DFT results

1. LiNbCl6 (R-3), temperature: 600, doping: 21: DFT (r2SCAN) conductivity effective mass m*_c at 600 K for an electron concentration of 10²¹ cm⁻³ 4.78 m0, n-type Fermi surface complexity factor N_v*K* (10²¹ cm⁻³, 600 K) 0.7, maximum n-type power factor along the best axis at 600 K (τ = 10 fs) 19.6 μW/(cm K²), m*_cond (p = 10²¹ cm⁻³, T = 600 K) 5.59 m0, N_v*K* (p = 10²¹ cm⁻³, T = 600 K) 1.0, doping-optimized p-type power factor along the most favorable axis at 600 K for a 10 fs scattering time 29.7 μW/(cm K²)
2. CsNbBr6 (F-43m), temperature: 600, doping: 21: DFT (r2SCAN) conductivity effective mass m*_c at 600 K for an electron concentration of 10²¹ cm⁻³ 3.14 m0, n-type Fermi surface complexity factor N_v*K* (10²¹ cm⁻³, 600 K) 1.2, maximum n-type power factor along the best axis at 600 K (τ = 10 fs) 25.9 μW/(cm K²), m*_cond (p = 10²¹ cm⁻³, T = 600 K) 2.28 m0, N_v*K* (p = 10²¹ cm⁻³, T = 600 K) 1.9, doping-optimized p-type power factor along the most favorable axis at 600 K for a 10 fs scattering time 33.3 μW/(cm K²)
3. hexagonal HfS₂ (P6₃mc), temperature: 600, doping: 21: DFT (r2SCAN) conductivity effective mass m*_c at 600 K for an electron concentration of 10²¹ cm⁻³ 0.71 m0, n-type Fermi surface complexity factor N_v*K* (10²¹ cm⁻³, 600 K) 8.4, maximum n-type power factor along the best axis at 600 K (τ = 10 fs) 127.5 μW/(cm K²), m*_cond (p = 10²¹ cm⁻³, T = 600 K) 0.97 m0, N_v*K* (p = 10²¹ cm⁻³, T = 600 K) 2.8, doping-optimized p-type power factor along the most favorable axis at 600 K for a 10 fs scattering time 40.3 μW/(cm K²)
4. marcasite-type FeSe₂ (Pnnm), temperature: 600, doping: 21: DFT (r2SCAN) conductivity effective mass m*_c at 600 K for an electron concentration of 10²¹ cm⁻³ 1.65 m0, n-type Fermi surface complexity factor N_v*K* (10²¹ cm⁻³, 600 K) 5.6, peak σS² along the most favorable axis relative to σS² along the least favorable axis at equal n-type doping (600 K) 1.4, N_v*K* (p = 10²¹ cm⁻³, T = 600 K) 2.3, p-type PF_best/PF_worst at 600 K and the optimal doping for the best axis 1.2
5. cubic SnTiBa₂O₆ (Fm-3m), temperature: 600, doping: 21: r2SCAN with spin-orbit coupling conductivity effective mass m*_c at 600 K for an electron concentration of 10²¹ cm⁻³ 4.93 m0, doping-optimized n-type power factor at 600 K for a 10 fs scattering time 39.4 μW/(cm K²), maximum n-type power factor along the best axis at 600 K (τ = 10 fs) 39.4 μW/(cm K²), m*_cond (p = 10²¹ cm⁻³, T = 600 K) 2.11 m0, p-type PF_max (600 K, τ = 10 fs) 62.1 μW/(cm K²), doping-optimized p-type power factor along the most favorable axis at 600 K for a 10 fs scattering time 62.1 μW/(cm K²)
6. cubic TiCu₃AgSe₄ (P-43m), temperature: 600, doping: 21: DFT (r2SCAN) conductivity effective mass m*_c at 600 K for an electron concentration of 10²¹ cm⁻³ 3.95 m0, n-type Fermi surface complexity factor N_v*K* (10²¹ cm⁻³, 600 K) 1.6, maximum n-type power factor along the best axis at 600 K (τ = 10 fs) 32.7 μW/(cm K²), m*_cond (p = 10²¹ cm⁻³, T = 600 K) 1.40 m0, N_v*K* (p = 10²¹ cm⁻³, T = 600 K) 3.4, doping-optimized p-type power factor along the most favorable axis at 600 K for a 10 fs scattering time 48.6 μW/(cm K²)
7. hexagonal KSe (P6₃/mmc), temperature: 600, doping: 21: DFT (r2SCAN) conductivity effective mass m*_c at 600 K for an electron concentration of 10²¹ cm⁻³ 0.98 m0, n-type Fermi surface complexity factor N_v*K* (10²¹ cm⁻³, 600 K) 1.0, maximum n-type power factor along the best axis at 600 K (τ = 10 fs) 18.5 μW/(cm K²), m*_cond (p = 10²¹ cm⁻³, T = 600 K) 2.49 m0, N_v*K* (p = 10²¹ cm⁻³, T = 600 K) 0.7, doping-optimized p-type power factor along the most favorable axis at 600 K for a 10 fs scattering time 29.1 μW/(cm K²)
8. cubic NbTl₃S₄ (I-43m), temperature: 600, doping: 21: DFT (r2SCAN) conductivity effective mass m*_c at 600 K for an electron concentration of 10²¹ cm⁻³ 1.81 m0, n-type Fermi surface complexity factor N_v*K* (10²¹ cm⁻³, 600 K) 1.3, maximum n-type power factor along the best axis at 600 K (τ = 10 fs) 20.4 μW/(cm K²), m*_cond (p = 10²¹ cm⁻³, T = 600 K) 1.37 m0, N_v*K* (p = 10²¹ cm⁻³, T = 600 K) 3.1, doping-optimized p-type power factor along the most favorable axis at 600 K for a 10 fs scattering time 45.1 μW/(cm K²)
9. marcasite-type FeP₂ (Pnnm), temperature: 600, doping: 21: DFT (r2SCAN) conductivity effective mass m*_c at 600 K for an electron concentration of 10²¹ cm⁻³ 1.42 m0, n-type Fermi surface complexity factor N_v*K* (10²¹ cm⁻³, 600 K) 2.2, peak σS² along the most favorable axis relative to σS² along the least favorable axis at equal n-type doping (600 K) 2.9, N_v*K* (p = 10²¹ cm⁻³, T = 600 K) 3.7, p-type PF_best/PF_worst at 600 K and the optimal doping for the best axis 2.2